Computed values

Within HSEsol, a (001)-oriented film of sodium metathioantimonite (NaSbS2) (thickness ≈ 11 Å) is found to have a theoretical Eg^dir of 0.802 eV.